Computed values

Compound	Symmetry	Method	Volume [Å³/atom]
Pt2SnSb	Pmmn	r2SCAN	20.6
CaThGe₃	Immm, No. 71	PBEsol	23.1